DFT results

(11-20) RuPt surface [P-6m2], 9.6 Å film
functional: LDA
density of states within about 0.2 eV of the Fermi level: 1.534 states/eV per atom

(111) L12 Zr3Al surface, 7.6 Å film
functional: PBE
density of states within about 0.2 eV of the Fermi level: 1.810 states/eV per atom

(110) Ti2CoAl3 surface [P4mm], 8.2 Å film
functional: PBE
density of states within about 0.2 eV of the Fermi level: 0.878 states/eV per atom

BaCd2Sb2 [P-3m1]
functional: LDA
remark: doubtful
density of states within about 0.2 eV of the Fermi level: 0.036 states/eV per atom

(010) ReCoP surface [Pnma], 5.6 Å film
functional: PW91
density of states within about 0.2 eV of the Fermi level: 1.075 states/eV per atom

PtCdSb3 [I4mm]
functional: PBE
density of states within about 0.2 eV of the Fermi level: 0.501 states/eV per atom

(100) Co3B surface [Pnma], 7.6 Å film
functional: LDA
density of states within about 0.2 eV of the Fermi level: 1.071 states/eV per atom
spin polarisation near the Fermi level: -58.81 %
largest spin moment on one atom: 1.561 μB

ZrPtSe2Te2 [Pm]
functional: vdW-DF-cx
remark: doubtful
density of states within about 0.2 eV of the Fermi level: 0.154 states/eV per atom